Computed values

Task: estimate the r2SCAN+rVV10 result for tetragonal Sr2TiO4(001) on top of cubic BaSnO3(100).
Answer: work of separation 1.37 J/m², shortest distance across 2.02 Å and interface dipole -1.89 eV

Q: What does HSE06 + SOC give for the GaAs–GaAs0.75P0.25 heterointerface, coherently strained to (001)-oriented GaAs?
A: The electron barrier from the first layer into the second is 0.135 eV, the hole barrier from the first layer into the second is 0.0672 eV, the calculated first layer's gap is 1.30 eV and the calculated second layer's gap is 1.51 eV.

Q: What does a dielectric-dependent hybrid + SOC give for the β-Al1.5Ga0.5O3–β-Al0.5Ga1.5O3 heterointerface, coherently strained to (010)-oriented β-Al1.5Ga0.5O3?
A: The electron barrier from the first layer into the second is -1.09 eV, the calculated first layer's gap is 7.06 eV and the calculated second layer's gap is 5.74 eV.

Task: estimate the r2SCAN+rVV10 result for Au(001) on top of tetragonal zirconia-type HfO2(101).
Answer: spacing 2.06 Å

Task: estimate the r2SCAN+rVV10 with HSE06 band edges result for a cubic TiN(100)/rhombohedral CaCN2(01-12) Schottky contact (remark: this method failed a lab check: a barrier's change between two metals on one substrate).
Answer: electron barrier 1.82 eV and hole barrier 3.03 eV

Q: What does r2SCAN+rVV10 give for P63/mmc Ti3AlC2(0001) on F-43m InSb(111)A?
A: The shortest distance across is 2.72 Å and the interface dipole is 0.383 eV.

Q: What does r2SCAN with HSE06 band edges give for Be on In2AsP(001) (remark: this method failed a lab check: a barrier's change between two contacts on one III–V crystal; this method failed a lab check: a barrier's change between two nitrides or other such compounds on Si or Ge)?
A: The electron barrier is -0.282 eV and the hole barrier is 1.03 eV.

Task: estimate the r²SCAN result for the In–InAs(001) interface.
Answer: interface energy 0.435 J/m²

Task: estimate the r2SCAN+rVV10 result for tetragonal ZnP2(001) on top of orthorhombic LiC(101), fit 2.
Answer: work of separation 0.629 J/m², shortest distance across 2.01 Å and interface dipole 1.51 eV

Task: estimate the r²SCAN result for La2AlGe6 (space group #164) (ISPIN = 1).
Answer: formation energy -0.38 eV per atom

Q: What does r2SCAN+rVV10 give for 1L-HfSeS/1L-HfSe2?
A: The binding energy is 13.6 meV/Å², the spacing is 3.39 Å and the interface dipole is -0.00537 eV.

Task: estimate the r2SCAN+rVV10 with HSE06 band edges result for Cmce Ba2PdF6(100) on P4/nmm LaOF(001).
Answer: valence offset (film less substrate) -1.43 eV and conduction offset (film less substrate) -3.80 eV

Q: What does r2SCAN+rVV10 give for Sn(100) on top of Ta2C(01−12)?
A: The work of separation is 2.75 J/m², the work of adhesion (at most twice the metal's surface energy) is 1.19 J/m², the contact angle is 0 degrees and the spacing is 1.94 Å.

Task: estimate the r2SCAN+rVV10 result for orthorhombic BaTiO3(100) on top of stannite Cu2CdGeTe4(001).
Answer: work of separation 0.610 J/m², shortest distance across 1.93 Å and interface dipole -0.219 eV

Q: What does r2SCAN+DMFT at 600 K give for VSbO4 (space group #109) (double counting: following, kelvin: 600)?
A: The magnetic ions' share of the states at the poorer edge of the gap by DMFT, taken as 0 if there is no gap or a wide band sets it is 71 %.

Q: What does r2SCAN with hybrid band edges give for the GaN–Al0.5Zn0.5O0.76N0.33 interface (remark: a learned potential made the glass)?
A: The hole barrier is 0.00300 eV.

Q: What does r2SCAN with hybrid band edges give for the GaN–Al0.5Mg0.5O0.76N0.33 interface (remark: a learned potential made the glass)?
A: The hole barrier is 0.280 eV.

Task: estimate the r2SCAN with hybrid band edges result for amorphous Ho0.6Al0.4O1.5 on GaN (remark: a learned potential made the glass; 4f levels left out).
Answer: hole barrier 1.17 eV

Q: What does r2SCAN+rVV10 with HSE06 band edges give for F-43m InP(110) on P42/mnm TiO2(110)?
A: The valence offset (film less substrate) is 1.52 eV and the conduction offset (film less substrate) is -0.468 eV.

Task: estimate the r2SCAN+rVV10 result for β-Mg2V2O7(001) on top of cubic LiI(110).
Answer: work of separation 0.415 J/m², shortest distance across 1.92 Å and interface dipole -0.792 eV

Task: estimate the r2SCAN+rVV10 with HSE06 band edges result for R-3m Ba2NF(01-12) on P-3m1 SrMg2Bi2(0001), fit 2.
Answer: valence offset (film less substrate) -0.445 eV and conduction offset (film less substrate) 0.829 eV

Q: What does r2SCAN+rVV10 give for fcc Pt(111) on top of hexagonal TlInS2(0001) (remark: this method failed a lab check: work of separation)?
A: The work of separation is 1.14 J/m².

Q: What does r2SCAN+rVV10 with HSE06 band edges give for a TaN(11-20) (P-6m2)/orthorhombic Bi2TeO5(100) Schottky contact (remark: this method failed a lab check: a barrier's change between two metals on one substrate)?
A: The electron barrier is 1.75 eV and the hole barrier is 1.34 eV.

Task: estimate the r2SCAN+rVV10 result for hexagonal Zr(10-11) on top of monoclinic Ga4GeO8(20-1), fit 2 (remark: this method failed a lab check: work of separation).
Answer: work of separation 1.75 J/m²